Simulation summary

1. YFeB (P4/nmm), (100) surface, 8.8 Å film: rev-vdW-DF2 vacuum work function 3.95 eV
2. Si4GeCSn2 (Pm): MS-B86bl enthalpy of formation 0.37 eV atom⁻¹
3. HfPt6Cu (P4/mmm), Mn substituting for Cu, 1 in 4: r2SCAN+rVV10 substitutional energy -1.52 eV
4. HgMgO2 (0 0 1) (C2/c, monoclinic), 10.7 Å slab: PBEsol surface energy γ 0.40 J m-2
5. Al2BiLaO6 (Imm2, orthorhombic), P_O (site 2 of 3), doped with 2.78% phosphorus: r²SCAN net spin magnetisation per cell 1 μ_B, maximum local spin moment 0.260 μ_B
6. Ca2Cs2PSb (P4mm, tetragonal): PBEsol G_Hill 10.98 GPa, E_VRH 27.83 GPa, C11 42.85 GPa, C12 6.80 GPa, C13 12.67 GPa, C33 30.49 GPa
7. β-yttrium disilicate, Ag_Y, 1 of 6 replaced: r²SCAN net spin magnetisation per cell 2 μ_B, maximum local spin moment 0.804 μ_B
8. AgCuSr2Zn (Cm, monoclinic): PBEsol density of states within about 0.4 eV of the Fermi energy 0.567 states/eV per atom, G_Hill 15.82 GPa, E_VRH 41.47 GPa, E_mix (ref. Sr2Cu2Zn and Sr2Ag2Zn, both Immm) 7.653 meV per atom, Voigt-Reuss-Hill Poisson ratio ν_VRH 0.311, polycrystalline longitudinal elastic wave velocity vl 3.213 km/s
9. K2LiNaO4Pb (Cm, monoclinic): SevenNet-l3i5 (machine-learned potential) mean atomic volume 15.9 Å3/atom
10. Al2As2GaP (1 0 0) (Immm, orthorhombic), 3.6 Å slab: LDA (remark: doubtful: it includes the strain energy of another functional's geometry) surface energy γ 0.63 J m-2
11. Cd4HgTe5 (1 0 0) (I-4m2, tetragonal), 4.6 Å slab: r²SCAN surface energy γ 0.21 J m-2
12. AuGeHf4N2 (P-6m2, hexagonal), neutral V_Au, 32 atoms per supercell, pure elements as reference: OFR2 (remark: doubtful: it includes the strain energy of another functional's geometry) ΔEf 2.52 eV